## tetragonal CdHgZn2S4 [P-42m, no. 111]
SG4 results
cell volume per atom: 22.0 Å3/atom

## orthorhombic Nb3Pd [Cmmm, no. 65]
PET-MAD-S 1.6 (machine-learned potential) results
cell volume per atom: 17.2 Å3/atom